Computed values

crystal, space group, functional, Au 5d projected DOS at the Fermi level (states/eV per Au atom), H 1s projected DOS at the Fermi level (states/eV per H atom)
monoclinic rubidium gold hydride Rb₇Au₄H, C2/m, r2SCAN, 0.012, 0.053